Computed values

transition-state theory on rev-vdW-DF2//r²SCAN+rVV10 predicts that the reaction O-H* + Mo(NtBu)2(NMe2)2 → O-Mo(NtBu)2(NMe2)* + HNMe2 (Mo(NtBu)2(NMe2)2 = bis(tert-butylimido)bis(dimethylamido)molybdenum) on amorphous TiO2 film surface with an areal OH density of 4.1/nm² (1.46 nm² slab cell, gas phase at 10 Pa) (remark: this method missed its lab check on sticking probabilities; a lower path may exist; one patch of a glass that a learned potential made; with estimated vibrations) has an Arrhenius activation energy of the reaction from the adsorbed state at 250 °C of 0.16 eV, a base-10 logarithm of the unimolecular rate constant from the adsorbed state in s⁻¹ at 250 °C of 12.3, a log kb (base 10, backward reaction, s⁻¹) at 250 °C of 3.7 and a log10 of the reaction probability at 250 °C of -0.7.